Formula; Space group; System; Functional; Chemical isomer shift of Ir relative to iridium metal [mm/s]
Ir2PdZn8; Immm; 193Ir Mössbauer spectrum; r2SCAN; 0.03